formula	space group	system	functional	remark	result
GeSc₂Te₄	I4̄m2	-	HSEsol	-	calculated direct gap E_g,dir 0.778 eV
YScZn₆	P4/mmm	Ga_Zn center (next to 8 Zn), 1 in 24	HSE06	-	density of states within about 0.4 eV of the Fermi energy 0.275 states/eV per atom
HgGa₄As₄S	Cm	V_As× center (site 4 of 4), 30-atom cell, from the pure elements	SCAN+rVV10	doubtful: it includes the strain energy of another functional's geometry	ΔE_f 3.63 eV
InGaPSb	Pmm2	(100) surface, 6.3 Å film	r2SCAN	-	specific surface energy 0.54 J m⁻²